According to r2SCAN+rVV10, Bi5Au2Ca4 (P2/m) has a N_3d(E_F) of Ca in states/(eV·Ca atom) of 0.23, a N_5d(E_F) of Au in states/(eV·Au atom) of 0.044, a N_6s(E_F) of Bi in states/(eV·Bi atom) of 0.027 and a N_6p(E_F) of Bi in states/(eV·Bi atom) of 0.47. According to r2SCAN meta-GGA, epsilon-HfH2 (I4/mmm) has a N_5d(E_F) of Hf in states/(eV·Hf atom) of 0.45 and a N_1s(E_F) of H in states/(eV·H atom) of 0.002. At the r2SCAN meta-GGA level, PtNi3La2P4 (P-4m2) shows a N_5d(E_F) of La in states/(eV·La atom) of 0.28, a N_4f(E_F) of La in states/(eV·La atom) of 0.075, a N_3d(E_F) of Ni in states/(eV·Ni atom) of 0.49, a N_5d(E_F) of Pt in states/(eV·Pt atom) of 0.40 and a N_3p(E_F) of P in states/(eV·P atom) of 0.26. According to r2SCAN meta-GGA, Al3Pt4ScSr2 (P-4m2) has a N_4d(E_F) of Sr in states/(eV·Sr atom) of 0.41, a N_3d(E_F) of Sc in states/(eV·Sc atom) of 0.69, a N_5d(E_F) of Pt in states/(eV·Pt atom) of 0.26 and a N_3p(E_F) of Al in states/(eV·Al atom) of 0.50. At the r2SCAN meta-GGA level, MgLa2Si3 (Fmmm) shows a N_5d(E_F) of La in states/(eV·La atom) of 0.47, a N_4f(E_F) of La in states/(eV·La atom) of 0.080 and a N_3p(E_F) of Si in states/(eV·Si atom) of 0.12. According to r2SCAN meta-GGA, Ag2PtSc8 (C2/m) has a N_3d(E_F) of Sc in states/(eV·Sc atom) of 0.48, a N_5d(E_F) of Pt in states/(eV·Pt atom) of 0.13 and a N_4d(E_F) of Ag in states/(eV·Ag atom) of 0.037. At the r2SCAN meta-GGA level, In5Pd2Ti4 (P2/m) shows a N_3d(E_F) of Ti in states/(eV·Ti atom) of 0.61, a N_4d(E_F) of Pd in states/(eV·Pd atom) of 0.16, a N_5s(E_F) of In in states/(eV·In atom) of 0.016 and a N_5p(E_F) of In in states/(eV·In atom) of 0.10. According to r2SCAN meta-GGA, RhNi8La3 (R-3m) has a N_5d(E_F) of La in states/(eV·La atom) of 0.30, a N_4f(E_F) of La in states/(eV·La atom) of 0.039, a N_3d(E_F) of Ni in states/(eV·Ni atom) of 0.56 and a N_4d(E_F) of Rh in states/(eV·Rh atom) of 0.32. At the r2SCAN meta-GGA level, GaNi2La4Ge4 (C2/m) shows a N_4p(E_F) of Ge in states/(eV·Ge atom) of 0.28. At the r2SCAN meta-GGA level, MgNiAs (P4/nmm) shows a N_3d(E_F) of Ni in states/(eV·Ni atom) of 0.88, a N_4s(E_F) of As in states/(eV·As atom) of 0.023 and a N_4p(E_F) of As in states/(eV·As atom) of 0.49. At the r2SCAN meta-GGA level, Pd7Ge2Sb (I4/mmm) shows a N_4d(E_F) of Pd in states/(eV·Pd atom) of 0.23, a N_4s(E_F) of Ge in states/(eV·Ge atom) of 0.061, a N_4p(E_F) of Ge in states/(eV·Ge atom) of 0.35, a N_5s(E_F) of Sb in states/(eV·Sb atom) of 0.081 and a N_5p(E_F) of Sb in states/(eV·Sb atom) of 0.65. At the r2SCAN meta-GGA level, PdRh2Hf (P4/mmm) shows a N_5d(E_F) of Hf in states/(eV·Hf atom) of 0.32, a N_4d(E_F) of Rh in states/(eV·Rh atom) of 1.06 and a N_4d(E_F) of Pd in states/(eV·Pd atom) of 0.56. At the r2SCAN meta-GGA level, Li2CrZr2S6 (C2/m) shows a N_3d(E_F) of Cr in states/(eV·Cr atom) of 0.49, a N_4d(E_F) of Zr in states/(eV·Zr atom) of 0.88 and a N_3p(E_F) of S in states/(eV·S atom) of 0.077. At the r2SCAN meta-GGA level, PtAg3Au4 (I4/mmm) shows a N_5d(E_F) of Pt in states/(eV·Pt atom) of 0.37, a N_4d(E_F) of Ag in states/(eV·Ag atom) of 0.048 and a N_5d(E_F) of Au in states/(eV·Au atom) of 0.091. According to r2SCAN meta-GGA, PaCo2Ni (P4/mmm) has a N_6d(E_F) of Pa in states/(eV·Pa atom) of 0.12, a N_5f(E_F) of Pa in states/(eV·Pa atom) of 0.18, a N_3d(E_F) of Co in states/(eV·Co atom) of 0.80 and a N_3d(E_F) of Ni in states/(eV·Ni atom) of 0.43. According to r2SCAN meta-GGA, Al2Zn3Ag2 (C2/m) has a N_4d(E_F) of Ag in states/(eV·Ag atom) of 0.061, a N_3d(E_F) of Zn in states/(eV·Zn atom) of 0.007 and a N_3p(E_F) of Al in states/(eV·Al atom) of 0.26. According to r2SCAN meta-GGA, ZnFeMn2N (P4/mmm) has a N_3d(E_F) of Mn in states/(eV·Mn atom) of 0.25, a N_3d(E_F) of Fe in states/(eV·Fe atom) of 0.29, a N_3d(E_F) of Zn in states/(eV·Zn atom) of 0.005 and a N_2p(E_F) of N in states/(eV·N atom) of 0.053. According to r2SCAN meta-GGA, Mg2Zn3Al (R-3m) has a N_3d(E_F) of Zn in states/(eV·Zn atom) of 0.010 and a N_3p(E_F) of Al in states/(eV·Al atom) of 0.29. According to r2SCAN meta-GGA, Al4AuCo3 (P4/mmm) has a N_3d(E_F) of Co in states/(eV·Co atom) of 0.29, a N_5d(E_F) of Au in states/(eV·Au atom) of 0.051 and a N_3p(E_F) of Al in states/(eV·Al atom) of 0.14. According to r2SCAN meta-GGA, Ni3Sn-type AlLa3 (P63/mmc) has a N_5d(E_F) of La in states/(eV·La atom) of 1.12, a N_4f(E_F) of La in states/(eV·La atom) of 0.15 and a N_3p(E_F) of Al in states/(eV·Al atom) of 0.32. At the r2SCAN meta-GGA level, In3AuY8 (P63mc) shows a N_4d(E_F) of Y in states/(eV·Y atom) of 0.94, a N_5d(E_F) of Au in states/(eV·Au atom) of 0.15, a N_5s(E_F) of In in states/(eV·In atom) of 0.016 and a N_5p(E_F) of In in states/(eV·In atom) of 0.24. At the r2SCAN meta-GGA level, HfZrTiNi3PdAs4 (Pm) shows a N_5d(E_F) of Hf in states/(eV·Hf atom) of 0.14, a N_4d(E_F) of Zr in states/(eV·Zr atom) of 0.18, a N_3d(E_F) of Ti in states/(eV·Ti atom) of 0.28, a N_3d(E_F) of Ni in states/(eV·Ni atom) of 0.13, a N_4d(E_F) of Pd in states/(eV·Pd atom) of 0.061 and a N_4s(E_F) of As in states/(eV·As atom) of 0.003. At the r2SCAN meta-GGA level, NiCo5Mg2B2 (P4/mbm) shows a N_3d(E_F) of Co in states/(eV·Co atom) of 0.65, a N_3d(E_F) of Ni in states/(eV·Ni atom) of 1.23 and a N_2p(E_F) of B in states/(eV·B atom) of 0.18. At the r2SCAN meta-GGA level, PdRh2Cr (R-3m) shows a N_3d(E_F) of Cr in states/(eV·Cr atom) of 0.55, a N_4d(E_F) of Rh in states/(eV·Rh atom) of 0.86 and a N_4d(E_F) of Pd in states/(eV·Pd atom) of 0.92. According to r2SCAN meta-GGA, In2Pd2Ca3 (Pbcm) has a N_3d(E_F) of Ca in states/(eV·Ca atom) of 0.25, a N_4d(E_F) of Pd in states/(eV·Pd atom) of 0.11, a N_5s(E_F) of In in states/(eV·In atom) of 0.020 and a N_5p(E_F) of In in states/(eV·In atom) of 0.79. According to r2SCAN meta-GGA, Al4Ag4Mg5 (I4/m) has a N_4d(E_F) of Ag in states/(eV·Ag atom) of 0.042 and a N_3p(E_F) of Al in states/(eV·Al atom) of 0.35. According to r2SCAN meta-GGA, ZnAg3Mg4Sr2 (P-4m2) has a N_4d(E_F) of Sr in states/(eV·Sr atom) of 0.85, a N_4d(E_F) of Ag in states/(eV·Ag atom) of 0.027 and a N_3d(E_F) of Zn in states/(eV·Zn atom) of 0.004. According to r2SCAN meta-GGA, Sr3Ca7Ag4 (C2/m) has a N_4d(E_F) of Sr in states/(eV·Sr atom) of 0.83, a N_3d(E_F) of Ca in states/(eV·Ca atom) of 0.68 and a N_4d(E_F) of Ag in states/(eV·Ag atom) of 0.022. According to r2SCAN meta-GGA, BiTiS2 (R-3m) has a N_6s(E_F) of Bi in states/(eV·Bi atom) of 0.029, a N_6p(E_F) of Bi in states/(eV·Bi atom) of 0.52, a N_3d(E_F) of Ti in states/(eV·Ti atom) of 1.31 and a N_3p(E_F) of S in states/(eV·S atom) of 0.11. At the r2SCAN meta-GGA level, Nb16Li15O48 (R3) shows a N_4d(E_F) of Nb in states/(eV·Nb atom) of 0.014 and a N_2p(E_F) of O in states/(eV·O atom) of 0.33. According to r2SCAN meta-GGA, W3NiB3 (Cmcm) has a N_5d(E_F) of W in states/(eV·W atom) of 0.44, a N_3d(E_F) of Ni in states/(eV·Ni atom) of 0.36 and a N_2p(E_F) of B in states/(eV·B atom) of 0.070. At the r2SCAN meta-GGA level, Ga2Fe3 (R-3m) shows a N_3d(E_F) of Fe in states/(eV·Fe atom) of 0.58, a N_4s(E_F) of Ga in states/(eV·Ga atom) of 0.030 and a N_4p(E_F) of Ga in states/(eV·Ga atom) of 0.22.